First-principles data

DFT-PBEsol run on SrSn4Se3S2 [Immm] (remark: doubtful: the cell and its end members may not have kept one structure) finished: energy of mixing ΔE_mix (reference states: SrSn4Se5 and SrSn4S5, both in space group Immm) = -0.947 meV per atom
DFT-PBEsol run on RbYSSe [R3m] finished: lowest q = 0 optical phonon frequency ν_opt (minus sign if imaginary) = 74.58 cm⁻¹
DFT-HSE06 run on AlIn3Si2S2 [C2] finished: calculated bandgap = 1.59 eV
DFT-PBEsol run on Mn2CoAl3 intermetallic [P4/mmm] (remark: without LO-TO splitting) finished: ω_max(Γ) = 377 cm⁻¹